With DFT-PBEsol, we obtain for trigonal ordered Na$_{0.5}$Li$_{1.5}$CO$_3$ in P$\bar{3}$m1, No. 164 (remark: doubtful: the cell and its end members may not have kept one structure) a Na$_2$CO$_3$–Li$_2$CO$_3$ mixing energy (P63/mmc endmembers as reference) of 35.80 meV/atom.